At the PET-OMat-S (machine-learned potential) level, SrCa3Au6Ag2 (space group F222, no. 22) shows a formation energy of -0.63 eV per atom.

At the HSE06 level, an Ir3Ni(1 1 0) slab (space group Pmmm, no. 47) (8.7 Å thick layer) shows a calculated band gap of 0.00 eV.